We ran SOGGA11 on NbCoNiAl in F-43m (-1.5% biaxial strain in the (001) plane) and found that its orbital moment of the most magnetic element is 0.025 μB, its energy relative to the unstrained cell is 1.713 meV/atom and its mean in-plane stress, positive in tension is -1.083 GPa.
We ran LDA on bcc Fe in Im-3m (+2% biaxial strain in the (110) plane) and found that its orbital moment of the most magnetic element is 0.058 μB and its mean in-plane stress, positive in tension is 8.374 GPa.
We ran LDA on L12 Fe$_{3}$Ge (-2% uniaxial strain along [001]) and found that its orbital moment of the most magnetic element is 0.069 μB, its energy relative to the unstrained cell is 1.156 meV/atom and its uniaxial stress, positive in tension is -1.427 GPa.
We ran PBEsol on Mn2GeSn in P4/mmm (on the lattice of Mn2GeAl) and found that its orbital moment of the most magnetic element is 0.018 μB.
When tetragonal Ti$_{2}$Rh$_{2}$CoCuAl$_{2}$ in P$\bar{4}$m2, tetragonal is calculated with LDA, the orbital moment of the most magnetic element is 0.030 μB, the Poisson's ratio (Hill average) is 0.361, the longitudinal speed of sound in a polycrystal is 6.114 km/s, the transverse speed of sound in a polycrystal is 2.854 km/s and the elastic Debye temperature is 407.3 K.
We ran LDA on orthorhombic TaFeIrNi in Pmmm, orthorhombic and found that its orbital moment of the most magnetic element is 0.080 μB, its Poisson's ratio (Hill average) is 0.275, its longitudinal speed of sound in a polycrystal is 5.417 km/s, its transverse speed of sound in a polycrystal is 3.019 km/s and its elastic Debye temperature is 429.7 K.
When tetragonal FeNiAg$_{2}$ in P4mm, tetragonal (on the lattice of FeNiCu2) is calculated with PBEsol, the orbital moment of the most magnetic element is 0.047 μB.
We ran PBEsol on tetragonal CaMnAsH in P4/nmm, tetragonal and found that its orbital moment of the most magnetic element is 0.029 μB, its Poisson's ratio (Hill average) is 0.220, its longitudinal speed of sound in a polycrystal is 5.376 km/s, its transverse speed of sound in a polycrystal is 3.220 km/s and its elastic Debye temperature is 433.9 K.
We ran PBEsol on trigonal CoNi$_{2}$ in P$\bar{3}$m1, trigonal and found that its orbital moment of the most magnetic element is 0.070 μB.
We ran PBEsol on L12-ordered CoPt$_{3}$ (-1% uniaxial strain along [001]) and found that its orbital moment of the most magnetic element is 0.058 μB, its energy relative to the unstrained cell is 0.986 meV/atom and its uniaxial stress, positive in tension is -2.233 GPa.
When trigonal RuCo$_{2}$NiGe$_{2}$ in P3m1, trigonal (on the lattice of RuCo2NiSi2) is calculated with r2SCAN (remark: doubtful), the orbital moment of the most magnetic element is 0.026 μB.
We ran r2SCAN on tetragonal Co$_{4}$Ga in I4/m, tetragonal (-3.6% biaxial strain in the (001) plane, other dimensions held) (remark: doubtful) and found that its orbital moment of the most magnetic element is 0.061 μB, its energy relative to the unstrained cell is 39.77 meV/atom and its mean in-plane stress, positive in tension is -17.13 GPa.